{"formula": "orthorhombic Zr2O(PO4)2", "sg": "No. 64", "case": "conduction electrons", "xc": "HSE06 with spin–orbit coupling", "600 K Seebeck coefficient when doped to 1e+18 carriers per cubic centimeter [μV K⁻¹]": -750, "600 K Seebeck coefficient when doped to 1e+19 carriers per cubic centimeter [μV K⁻¹]": -551, "600 K Seebeck coefficient when doped to 1e+20 carriers per cubic centimeter [μV K⁻¹]": -353, "600 K Seebeck coefficient when doped to 1e+21 carriers per cubic centimeter [μV K⁻¹]": -153}
{"formula": "monoclinic AgPtF5", "sg": "No. 15", "case": "p-type carriers", "xc": "r²SCAN with spin–orbit coupling", "remark": "The undoped crystal's own electrons and holes change the coefficient by 10 μV/K or more up to 10²⁰ per cm³ at 600 K and up to 10²¹ at 900 K, and the second set's often at heavier doping and lower temperature too. Those values, of which some even have their sign reversed, hang on the gap, and on giving electrons and holes the same relaxation time. r2SCAN usually makes a gap too narrow. HSE06 gives these bands a gap of 1.82 eV; The holes are so heavy that they may hop rather than move in bands, which the calculation assumes", "600 K Seebeck coefficient when doped to 1e+18 carriers per cubic centimeter [μV K⁻¹]": -384, "600 K Seebeck coefficient when doped to 1e+19 carriers per cubic centimeter [μV K⁻¹]": -209, "600 K Seebeck coefficient when doped to 1e+20 carriers per cubic centimeter [μV K⁻¹]": 345, "600 K Seebeck coefficient when doped to 1e+21 carriers per cubic centimeter [μV K⁻¹]": 193}
{"formula": "monoclinic PdSe2O5", "sg": "No. 15", "case": "p-type carriers", "xc": "HSE06 with spin–orbit coupling", "600 K Seebeck coefficient when doped to 1e+18 carriers per cubic centimeter [μV K⁻¹]": 763, "600 K Seebeck coefficient when doped to 1e+19 carriers per cubic centimeter [μV K⁻¹]": 564, "600 K Seebeck coefficient when doped to 1e+20 carriers per cubic centimeter [μV K⁻¹]": 366, "600 K Seebeck coefficient when doped to 1e+21 carriers per cubic centimeter [μV K⁻¹]": 162}
{"formula": "trigonal LaF3", "sg": "No. 165", "case": "p-type carriers", "xc": "r²SCAN with spin–orbit coupling", "600 K Seebeck coefficient when doped to 1e+18 carriers per cubic centimeter [μV K⁻¹]": 768, "600 K Seebeck coefficient when doped to 1e+19 carriers per cubic centimeter [μV K⁻¹]": 570, "600 K Seebeck coefficient when doped to 1e+20 carriers per cubic centimeter [μV K⁻¹]": 374, "600 K Seebeck coefficient when doped to 1e+21 carriers per cubic centimeter [μV K⁻¹]": 194}